Simulation summary

crystal & symmetry & system & theory & result \\
\hline
C9H7ClN2O2 & P-1 & - & r2SCAN+rVV10 & formation energy per atom 0.02 eV per atom \\
Rb2S4Si & C2/m & - & r2SCAN+rVV10 & b-axis hole mass mh,b 0.54 m₀; hole effective mass along a direction 9° from [10−1] 7.1 m₀; hole effective mass along a direction 17° from [101] 18 m₀ \\
MgPt6In & P4/mmm & - & r2SCAN & Pt 5d PDOS at EF (states/eV/Pt atom) 0.86; In 5s PDOS at EF (states/eV/In atom) 0.17; In 5p PDOS at EF (states/eV/In atom) 0.11 \\
barium platinum gold arsenide Ba2Pt4AuAs3 & P-4m2 & - & r2SCAN & Vzz(Ba) -1.27 ×10²¹ V/m²; ηQ(Ba) 0.36; magnitude of e²qQ/h at the Ba site 7.26 MHz; position of the highest-frequency peak in the barium NQR spectrum 3.71 MHz \\
FeO11P4 & P-1 & - & r2SCAN+U & energy offset ΔE to the next same-spin valence band 0.00 eV; E_VBM − E_VBM(opposite spin) 0.07 eV \\
Ca2NiSi & Amm2 & - & r2SCAN & average volume per atom 23.5 Å^3/atom \\
zinc iron tungsten oxide Zn2FeWO6 & P1 & - & HSE06 & theoretical min. direct gap 2.06 eV; theoretical electronic band gap Eg with SOC included 1.99 eV \\
copper palladium chloride CuPdCl4 & C2/m & - & r2SCAN+U+rVV10 & formation energy per atom -0.64 eV per atom \\
Tl2(HF2)2F & P-1 & - & r2SCAN & hull distance 45 meV per atom; crystal binding energy relative to isolated atoms 3.29 eV per atom; density 6.02 g/cm³; ΔEf with SOC -1.788 eV per atom \\
La2YB10O19 & C2 & - & r2SCAN & charge-current spin polarization Pj 100 % \\
La2CSe & R-3m & - & r2SCAN & absorption cross section per particle volume (C_abs/V) for a small sphere immersed in water, 400 to 700 nm 9.0 μm²/μm³; absorption cross section per particle volume (C_abs/V) for a small sphere immersed in water, 700 to 1350 nm 5.2 μm²/μm³ \\
Ti8Nb2Rh intermetallic & C2/m & - & r2SCAN & mean Bader basin volume V_Bader of Ti 13.7 Å³; mean Bader basin volume V_Bader of Nb 24.1 Å³; mean Bader basin volume V_Bader of Rh 27.4 Å³ \\
SeSn3Te2 & Immm & - & r2SCAN+rVV10 & imaginary dielectric function ε2 (interband only) at 3 eV 17; imaginary dielectric function ε2 (interband only) at 5 eV 2.6 \\
hafnium niobium carbide Hf4NbC5 & I4/m & - & r2SCAN & colour parameter L* 70; a* (CIELAB colour) 0.00; CIE 1976 b* coordinate 2; CIE 1976 a,b chroma 2 \\
hafnium titanium nitride HfTiN2 & P4/mmm & - & r2SCAN & theoretical electronic band gap Eg with SOC included 0.00 eV \\
HLiS & Ama2 & - & r2SCAN shifted to the HSE06 gap & lowest photon energy with direct absorption coefficient α_dir ≥ 1 μm⁻¹ 4.85 eV; theoretical absorption onset energy minus bandgap 0.19 eV; lowest photon energy with direct absorption coefficient α_dir ≥ 10 μm⁻¹ 6.54 eV; optical absorption coefficient for vertical transitions at a wavelength of 589 nm 0.00 per μm; theoretical maximum power conversion efficiency of a 0.5 μm thick solar cell from direct absorption 0.0 % \\
Y2Mg3Ni2 intermetallic & Cmmm & - & r2SCAN & 450 nm reflectance 61 %; 550 nm reflectance 65 %; 633 nm reflectance 65 %; 650 nm reflectance 66 % \\
cesium potassium tin iodide CsKSnI4 & I4mm & Sn-119 Mossbauer data & r2SCAN+rVV10 & Sn isomer shift relative to CaSnO3 or SnO2 3.84 mm/s; Mössbauer quadrupole splitting of tin -0.05 mm/s; Vzz(Sn) 0.57 ×10²¹ V/m²; ηQ(Sn) 0.00 \\
ScNiZn2 intermetallic & F-43m & - & r2SCAN & mean Bader basin volume V_Bader of Sc 10.4 Å³; mean Bader basin volume V_Bader of Ni 16.7 Å³; mean Bader basin volume V_Bader of Zn 15.4 Å³ \\
TaTcIrGa & F-43m & - & r2SCAN & DOS at EF with SOC 0.03 per eV per atom \\
chromium platinum nitride Cr2PtN & Pmmn & - & r2SCAN & 3d orbital population per Cr atom (occupied states) 4.7; DOS-weighted average of E − EF over occupied Cr 3d states -2.71 eV; 5d orbital population per Pt atom (occupied states) 9.0; DOS-weighted average of E − EF over occupied Pt 5d states -3.40 eV; 2p orbital population per N atom (occupied states) 4.2; DOS-weighted average of E − EF over occupied N 2p states -5.83 eV \\
lanthanum yttrium sulfide LaYS3 & P21/m & - & r2SCAN & mean Bader basin volume V_Bader of La 20.6 Å³; mean Bader basin volume V_Bader of Y 14.5 Å³; mean Bader basin volume V_Bader of S 28.2 Å³ \\
SrRh6Ga12 intermetallic & R-3m & - & r2SCAN & average volume per atom 16.8 Å^3/atom \\
C12H10N4O2 & C2/c & - & r2SCAN+rVV10 shifted to the HSE06 gap & lowest photon energy with direct absorption coefficient α_dir ≥ 1 μm⁻¹ 4.72 eV; theoretical absorption onset energy minus bandgap 0.07 eV; lowest photon energy with direct absorption coefficient α_dir ≥ 10 μm⁻¹ 4.89 eV; optical absorption coefficient for vertical transitions at a wavelength of 589 nm 0.00 per μm; theoretical maximum power conversion efficiency of a 0.5 μm thick solar cell from direct absorption 0.0 % \\